First-principles data

| Crystal | Symmetry | Functional | Remark | Result |
|---|---|---|---|---|
| Cs3NaW2O8 | P-3m1 | DFT-HSE06 | - | theoretical E_gap 6.49 eV |
| La-Ni-Be compound LaNi₄Be | P6/mmm | DFT-r2SCAN | - | compression modulus 139 GPa |
| Mg2NbN3 | Cmc21 | DFT-r2SCAN | - | crystallographic density Dx 3.86 g/cm3; decomposition energy ΔEd (compound minus competing phases) 44 meV atom⁻¹; energy of cohesion 5.23 eV/atom |
| lanthanum aluminum germanide | I4₁md | DFT-PBEsol | - | enthalpy of formation -0.74 eV/atom |
| vanadium gallium hydride (V₃GaH₂) | Ama2 | DFT-r2SCAN | - | enthalpy of formation -0.30 eV/atom |
| rubidium magnesium fluoride (Rb₂MgF₄) | Fddd | DFT-r2SCAN | - | volume 21.0 A^3/atom |
| ordered Na₁.₅Li₀.₅BeF₄ | P-3m1 | DFT-r2SCAN | - | volume 10.5 A^3/atom |
| CrB-type YGe | Cmcm | DFT-r2SCAN | - | compression modulus 85 GPa |
| Li2IrO4 | P2/c | DFT-r2SCAN | - | volume 10.7 A^3/atom |
| CsYMgTeSe₂ | Cmcm | DFT-HSE06 | - | theoretical smallest direct gap 3.07 eV |
| cesium gadolinium telluride (CsGdTe₄) | P4/nbm | DFT-r2SCAN | - | shear elastic modulus 16.2 GPa; Young's modulus E 41 GPa |
| zinc manganese chromium oxide (ZnMnCrO₄) | C2/c | a study of an altermagnet's splitting in HSE06 (with r2SCAN's k-mesh correction) | from a coarse k-mesh | mean AM spin splitting at the HSE06 level 0.057 eV |